Simulation summary

amorphous indium gallium zinc oxide with an atomic ratio of In:Ga:Zn = 4:2:3, O atom (of those within 4 Å) whose 1s level changes most at an O vacancy (charge 0) / r2SCAN ΔSCF (remark: not checked against measurements; a learned potential made the glass; some sites may ionize in a larger cell; some sites include a lasting rearrangement of the glass) / mean O 1s core-level binding-energy shift over 23 sites (relative to the O mean in the defect-free film): -0.21 eV / lowest O 1s core-level shift among 23 sites, relative to the mean O 1s binding energy of the defect-free film: -0.91 eV / O 1s core-level shift (CLS) from the mean O 1s BE of the defect-free film, maximum across 23 sites: 0.36 eV / O 1s binding energy shift scatter (1σ, 23 sites): 0.33 eV / site-averaged O 1s CLS in 2 In + 1 Ga + 1 Zn coordination (3 sites, site BE minus mean O BE in the defect-free film): -0.18 eV / mean O 1s binding-energy shift of the 4 sites coordinated by 3 In and 1 Zn, referenced to the mean for O in the defect-free film: -0.13 eV
bare AlN(10-10), ordered monolayer of the amine C18H39N (R-NH2 → RNH2*, R = octadecyl), 4.32 molecules per nm², 2 per cell / rev-vdW-DF2 (remark: not checked against measurements; protons moved, so the layer isn't quite the equation's product) / SAM formation energy per molecule vs the unfunctionalized surface and gas-phase precursor (negative if exothermic): -3.85 eV / areal reaction energy ΔE/A (uncoated surface and gas as reference, ΔE < 0 favorable): -16.6 eV/nm²
baddeleyite-type hafnium(IV) oxide, lutetium–scandium defect pair (LuHf–ScHf), charge -1, spin 1/2, about C1 symmetry, nucleus: Lu with 7 O at 2.14 to 2.33 Å, part of the defect, 2.24 Å from the atom with the most spin / DFT-HSE06 (remark: this charge is never the stable one) / ∫(ρ↑ − ρ↓) dV over the atom's Voronoi cell: -0.001 electrons / s-orbital spin population in the atom's PAW sphere: -0.001 electrons / p-orbital spin population in the atom's PAW sphere: -0.001 electrons / d-orbital spin population in the atom's PAW sphere: -0.006 electrons / f-projected spin magnetization within the atom's PAW sphere: 0.004 electrons
anatase TiO2 co-doped with 1 Lu on Ti and 1 F on O sites per 16 formula units, stress-free Pm cell, most stable ordering found, in the frame of the ideal anatase cell with a ≤ b / r2SCAN+rVV10 (remark: not checked against measurements; functionals disagree on whether it's polar; the cell is polar, so this may be a frozen ferroelectric's response; includes local shifts around the defects) / ionic polarization calculated from formal charges: 1.8 μC cm⁻²
ZnEt2 adsorbed on hydroxylated monoclinic ZrO2(-111), with 2.3 terminal OH, 2.3 bridging OH and 2.3 H2O per nm², coverage 0.75 per nm², intact / rev-vdW-DF2//r2SCAN+rVV10 (remark: not checked against measurements) / ΔE_ads (negative means binding): -0.57 eV
clean CoO(100), reaction Co* + WCl6(g) → [1 W in Co's place, with 4 Cl adsorbed]* + CoCl2(g) at a top Co atom (originally bonded to 5 O), periodic surface cell, 1.42 nm² in area / rev-vdW-DF2//r2SCAN+rVV10 (remark: not checked against measurements; its electronic state is in doubt) / energy change of the conversion reaction: -3.89 eV
Ga-Zn-O in the amorphous phase (Ga:Zn at. ratio 1:2), Zn atom (bonded to 5 O; 3.58 Å from the defect) at an O vacancy (charge +2; the missing O was bonded to 1 Ga and 2 Zn; nearest metals Zn at 1.8 Å, Ga at 1.9 Å, Zn at 2.2 Å, Ga at 3.1 Å and Zn at 3.4 Å) / HSE06 on r2SCAN geometries (remark: such values missed their lab check; a learned potential made the glass; includes a lasting rearrangement of the glass) / QCC C_Q for Zn-67: 11.7 MHz
tantalum diboride in P6/mmm, hexagonal, oxygen at an interstitial site (O_i), most stable position, O coordination: 2 B / DFT-r2SCAN (remark: the real crystal is probably full of vacancies, unlike this ideal one) / minimum O-B distance: 1.43 Å / shortest distance from O to any B site of the undistorted host lattice: 1.12 Å